Task: estimate the GGA-PBEsol result for a neutral vacancy on the Cu sublattice in 3R-CuRhO2 (under +3% of biaxial strain in the (0001) plane, 28-atom cell).
Answer: mean outward shift of the defect site's first shell of neighbours 0.062 Å and largest shift of a host atom 0.133 Å

Task: estimate the GGA-PBE result for Cd3 Hg2 Te5 (No. 119).
Answer: lattice constant a 4.696 Å and lattice constant c 33.10 Å

Task: estimate the r2SCAN+rVV10 result for a neutral vacancy on the Sb sublattice in half-Heusler ScNiSb (No. 216) (48-atom cell).
Answer: net spin moment of the cell 1 μB and largest spin moment on one atom 0.053 μB

Task: estimate the DFT-LDA result for Hg1 Pb2 Se1 Sn1 Te3 (No. 6).
Answer: volume 29.5 Å³/atom